Calculated properties

amorphous InGaZnO4 quenched at 3 K/ps, Ga atom (bonded to 4 O at 1.79 to 1.87 Å), defect-free, quenched sample 5 by DFT-r2SCAN (remark: such values missed their lab check; a learned potential made the glass) => quadrupole coupling C_Q of ⁷¹Ga 21.7 MHz, field-gradient asymmetry η 0.55